Calculated properties

Within r2SCAN+rVV10, polar orthorhombic (Pca21) ZrO2 with Gd on 6.25% of the cation sites and compensating vacancies on 1.56% of the O sites (clamped to the polar phase's (001) plane at +1% biaxial strain, in its own lowest orientation, one quasi-random Zr30Gd2O63 cell) (remark: not checked against measurements) is found to have a total energy relative to the ferroelectric orthorhombic (Pca2_1) film of -5.3 meV per formula unit. Within DFT-HSE06, Co on Al's site in AlSb [F-43m] (remark: spin-orbit coupling matters here, and is left out; may be too deep; less sure for a partly filled d or f shell; this method missed its lab check) is found to have a (0/-) acceptor level above the valence band of 0.19 eV and a (0/-) acceptor level below the conduction band of 1.56 eV. Within CCSD(T)//ωB97X-D3(BJ), oxygen atom transfer between MoO<sub>2</sub>I<sub>2</sub> and CO to give MoOI<sub>2</sub> and CO<sub>2</sub> in the gas phase (remark: the same calculation in ωB97M-V missed its lab check on activation energies; its basis overbinds saddles with such heavy atoms, so the barrier is probably too low) is found to have an activation enthalpy at 298 K relative to the separated reactants on the singlet surface of 129.1 kJ mol⁻¹. the RuAl(110) slab with one Ge atom substituted at the Ru site 2.1 Å below its Al/Ru-terminated surface was studied in r2SCAN+rVV10 on rescaled rev-vdW-DF2 geometries (remark: the same calculation in rev-vdW-DF2 missed its lab check on pure metals; the slab may have a lower magnetic state), where its Ge-for-Ru substitution energy vs. solid germanium and ruthenium equals 0.51 eV and its segregation energy ΔE<sub>seg</sub> referenced to a like site 4.2 Å beneath the surface (negative values favour this site) equals -0.44 eV. rock salt Al0.67Sc0.33N with Hf on 18.8% of the cation sites and compensating vacancies on 6.25% of the cation sites (stress-free, one quasi-random Al20Sc16Hf9N48 cell) was studied in r2SCAN+rVV10, where its N effective coordination number equals 5.3 and its mean bond length around N equals 2.133 Å. Magnéli phase Ti<sub>5</sub>O<sub>9</sub> was studied in rev-vdW-DF2 (remark: not checked against measurements; its phonons are doubtful; open d shells are described poorly without a U), where its ΔH<sub>f</sub>(298 K) from Ti(s) and O<sub>2</sub>(g, 1 bar), harmonic approximation equals -3.164 eV per atom. Within HSE06 on r2SCAN geometries, an O atom (bonded to 3 Ga at 1.89 to 1.92 Å) in amorphous InGaZnO4 (cooled at 3 K/ps) (defect-free, quenched sample 1) (remark: such values missed their lab check; a learned potential made the glass) is found to have a nuclear quadrupole coupling constant C_Q of ¹⁷O of 5.54 MHz. Within harmonic transition-state theory on RPBE//rev-vdW-DF2, the reaction N2H4* + Cl* → NH2NH* + HCl* on W(110) is found to have a log10 k<sub>fwd</sub> (s⁻¹ per site, unit coverages) at 200 °C of -0.9, a log10 k<sub>fwd</sub> (s⁻¹ per site, unit coverages) at 300 °C of 1.6, a log10 k<sub>fwd</sub> (s⁻¹ per site, unit coverages) at 400 °C of 3.4 and a log10(k<sub>rev</sub>/s⁻¹) at 300 °C, per site at unit coverages of 7.8. Within r2SCAN with semicore states, an O atom (bonded to 1 In, 1 Ga and 1 Zn at 1.86 to 2.13 Å) in amorphous In-Ga-Zn oxide (In:Ga:Zn = 3:1:2) (defect-free, quenched sample 1) (remark: such values missed their lab check; a learned potential made the glass) is found to have a nuclear quadrupole coupling constant C_Q of ¹⁷O of 3.85 MHz. A free-standing 1.15 nm thick (111) film of Ta [Im-3m] (12 atomic layers) was studied in DFT-r2SCAN (remark: magnetic here, unlike the bulk, perhaps spuriously; functionals differ widely on its moments), where its maximum atomic magnetic moment equals 0.57 μB, its minimum local magnetic moment (negative if antiparallel to the largest) equals -0.57 μB and its signed sum of atomic magnetic moments in the 12-atom cell equals 0.00 μB. Within DFT-r2SCAN, interstitial Ru in α-Al2O3 [R-3c] (net spin 1 μB at charge +3 and 0 μB at charge +2, in a metastable form at charge +3) is found to have an offset ΔQ of the potential energy curve minima for charge states +3 and +2 of 0.94 amu^½ Å and a maximum ionic displacement between the +3 and +2 charge states of 0.08 Å. the aqueous cleavage of the Si-N bond of Si(NH2)2F-NHSiH3 (a cluster model of silicon nitride) by H3PO4 with H3O⁺ (3 further explicit waters, etchant at 1 mol/L, its parts already together, associative path) was studied in LC-ωPBE-D3(BJ)/SMD//B3LYP-D4 (remark: this method missed its lab check; in ωB97M-V/SMD it lies below a neighboring minimum, so is no barrier from that side), where its Gibbs energy of activation Δ‡G for TS1 measured from the isolated reactants (formation of the Si-O bond, 25 °C) equals -17.3 kJ mol⁻¹ and its free energy ΔG at 25 °C of transition state 5 (transfer of hydrogen) relative to the free reactants equals -139.5 kJ mol⁻¹. Mo(110) with adsorbed BH<sub>3</sub> was studied in rev-vdW-DF2, where its ΔZPE_ads equals 0.06 eV, its sum of net atomic Bader charges over the adsorbate equals -0.71 e, its ΔΦ<sub>ads</sub> at an area of 1.12 nm² per adsorbate equals -0.05 eV and its ω<sub>max</sub> of the adsorbate (harmonic) equals 2048 cm⁻¹. Silicon-site chromium (Cr<sub>Si</sub>) in 4H-silicon carbide [P6<sub>3</sub>mc] (4H polytype, charge 0, spin 1, on the quasi-cubic site of Si, about C3v symmetry, nucleus: C with 4 Si at 1.89 to 1.90 Å, 3.11 Å from the atom with the most spin) was studied in PBEsol on HSE06 geometries, where its isotropic ¹³C hyperfine coupling constant equals -0.47 MHz, its b(¹³C) (where A∥ = a + 2b) equals 0.81 MHz and its Voronoi spin population of the atom equals -0.005 electrons. Within DFT-r2SCAN, monoclinic β-Ga<sub>2</sub>O<sub>3</sub> (C2/m) with 4.17% of the Ga atoms replaced by Nb (1.6×10²¹ cm⁻³) (neutral dopant in a periodic supercell, site coordinated by 6 O, undoped r2SCAN lattice parameters, C<sub>s</sub> site symmetry, without SOC) (remark: not checked against measurements; dopant states pin the Fermi level, so the carrier count is an estimate) is found to have a Nb character at the bottom of the conduction band of 12 % and a conduction band edge spin splitting (minority minus majority) of 0.064 eV. Within DFT-HSE06, aluminum-site germanium (Ge<sub>Al</sub>) in scandium aluminum nitride (ScAl<sub>7</sub>N<sub>8</sub>) [Cm] (ordered alloy, Wyckoff position 2a, coordinated by 4 N at an average distance of 1.91 Å) (remark: a further charge may be stable; this method missed its lab check) is found to have a highest stable charge state of 1 e.